Simulation summary

compound	symmetry	case	theory	remark	result
monoclinic hafnium oxide	P21/c	carbon-zirconium pair (C_O–Zr_Hf), charge -1, spin 1/2, on the O site with 4 Hf at a mean 2.20 Å, about C1 symmetry, nucleus: Hf with 6 O at 2.04 to 2.27 Å and 1 C at 2.27 Å, 2.27 Å from the atom with the most spin	DFT-HSE06	this charge is never the stable one	net unpaired spin inside the atomic Voronoi polyhedron 0.085 electrons; s contribution to the site's PAW-sphere spin magnetisation 0.003 electrons; spin-up minus spin-down p occupation in the atom's PAW sphere 0.009 electrons; d contribution to the site's PAW-sphere spin magnetisation 0.067 electrons
monoclinic ZrO2	P21/c	Cl on O's site next to F on O's site, charge -1, spin 1/2, on the O site with 3 Zr at a mean 2.09 Å and the O site with 3 Zr at a mean 2.09 Å, about C1 symmetry, nucleus: Zr with 6 O at 2.09 to 2.37 Å and 1 Cl at 2.49 Å, with the most spin	r2SCAN on HSE06 geometries	this charge is never the stable one	net unpaired spin inside the atomic Voronoi polyhedron 0.288 electrons
4H-SiC	P63mc	Cl on C's site next to P on C's site, 4H polytype, charge -1, spin 1/2, on the hexagonal site of C and the quasi-cubic site of C, about C1 symmetry, nucleus: Si with 4 C at 1.88 to 1.89 Å, 2.68 Å from the atom with the most spin	DD-PBE0 on HSE06 geometries	probably depends on the cell's size	net unpaired spin inside the atomic Voronoi polyhedron 0.057 electrons
beta-Si3N4	P63/m	B on Si's site next to Hf on Si's site, charge 0, spin 1/2, about Cs symmetry, nucleus: Hf with 5 N at 1.97 to 2.62 Å, part of the defect, 2.04 Å from the atom with the most spin	PBEsol on HSE06 geometries	-	net unpaired spin inside the atomic Voronoi polyhedron -0.004 electrons
hexagonal lanthanum oxide	P-3m1	hafnium-yttrium pair (Hf_La–Y_La), charge 0, spin 1/2, about C1 symmetry, nucleus: La with 7 O at 2.37 to 3.11 Å, 3.62 Å from the atom with the most spin	DD-PBE0 on HSE06 geometries	-	net unpaired spin inside the atomic Voronoi polyhedron 0.130 electrons
α-quartz silica	-	aluminum-sulfur pair (Al_Si–S_O), charge 0, spin 1/2, about C1 symmetry, nucleus: Si with 3 O at 1.59 to 1.60 Å and 1 S at 2.12 Å, 2.12 Å from the atom with the most spin	DD-PBE0 on HSE06 geometries	-	net unpaired spin inside the atomic Voronoi polyhedron 0.007 electrons
gallium arsenide	-	zirconium substitutional on gallium (Zr_Ga), charge 0, spin 1/2, about D2 symmetry, nucleus: Ga with 4 As at 2.44 to 2.46 Å, 4.05 Å from the atom with the most spin, mean of 4 alike	DD-PBE0 on HSE06 geometries	-	net unpaired spin inside the atomic Voronoi polyhedron 0.013 electrons
zinc-blende GaP	F-43m	Pt on Ga's site, charge -2, spin 1/2, about Cs symmetry, nucleus: P with 1 Pt at 2.32 Å and 3 Ga at 2.33 to 2.34 Å, 2.32 Å from the atom with the most spin	DD-PBE0 on HSE06 geometries	-	net unpaired spin inside the atomic Voronoi polyhedron 0.189 electrons
alpha-quartz germanium dioxide	-	hafnium substitutional on germanium (Hf_Ge), charge +1, spin 1/2, about C1 symmetry, nucleus: Ge with 4 O at 1.72 to 1.74 Å, 4.33 Å from the atom with the most spin	DFT-HSE06	-	net unpaired spin inside the atomic Voronoi polyhedron -0.001 electrons; spin-up minus spin-down p occupation in the atom's PAW sphere -0.001 electrons; d contribution to the site's PAW-sphere spin magnetisation 0.001 electrons
HZO	Pc	lanthanum-titanium pair (La_Zr–Ti_Hf), polar orthorhombic phase, Hf and Zr in alternate (001) planes, charge -2, spin 1/2, about C1 symmetry, nucleus: Hf with 7 O at 2.04 to 2.23 Å, 3.49 Å from the atom with the most spin	r2SCAN on HSE06 geometries	-	net unpaired spin inside the atomic Voronoi polyhedron 0.002 electrons
tetragonal rutile tin dioxide	-	niobium-vacancy pair (Nb_Sn–Vac_Sn), charge -2, spin 1/2, about C1 symmetry, nucleus: Nb with 6 O at 1.80 to 2.17 Å, part of the defect, 5.02 Å from the atom with the most spin	DFT-HSE06	-	net unpaired spin inside the atomic Voronoi polyhedron 0.000 electrons
silicon	-	gold-gallium pair (Au_Si–Ga_Si), charge +1, spin 1/2, about Cs symmetry, nucleus: Au with 3 Si at 2.42 to 2.44 Å and 1 Ga at 2.64 Å, part of the defect, 2.42 Å from the atom with the most spin	PBEsol on HSE06 geometries	-	net unpaired spin inside the atomic Voronoi polyhedron 0.125 electrons
cubic yttrium oxide	Ia-3	aluminum-silicon pair (Al_Y–Si_Y), charge 0, spin 1/2, on the Y site with 6 O at a mean 2.28 Å and the Y site with 6 O at a mean 2.28 Å, about C1 symmetry, nucleus: Y with 6 O at 2.22 to 2.79 Å, 3.91 Å from the atom with the most spin	DFT-HSE06	this charge is never the stable one	net unpaired spin inside the atomic Voronoi polyhedron 0.215 electrons; s contribution to the site's PAW-sphere spin magnetisation 0.015 electrons; spin-up minus spin-down p occupation in the atom's PAW sphere 0.040 electrons; d contribution to the site's PAW-sphere spin magnetisation 0.086 electrons; Nf↑ − Nf↓ in the atom's PAW sphere 0.003 electrons
α-Al2O3	R-3c	Pd on Al's site, charge -1, spin 1, about C3 symmetry, nucleus: Pd with 6 O at 2.07 to 2.18 Å, part of the defect and with the most spin	DD-PBE0 on HSE06 geometries	-	net unpaired spin inside the atomic Voronoi polyhedron 1.425 electrons